DFT results

formula & space group & case & theory & remark & isotropic ¹⁷⁷Hf hyperfine coupling a [MHz] & axial ¹⁷⁷Hf hyperfine coupling b (A∥ = a + 2b) [MHz] \\
\hline
orthorhombic hafnium dioxide & No. 29 & tantalum substitutional on hafnium ($\mathrm{Ta_{Hf}}$), charge -2, spin 1/2, about C1 symmetry, nucleus: Hf with 7 O at 2.05 to 2.44 Å, 3.09 Å from the atom with the most spin & HSE06 hybrid DFT & hardly checked against measurements for such a metal; this charge is never the stable one; the electron may be partly the host's own; the isotropic part lacks core polarization & 18.7 & 3.80 \\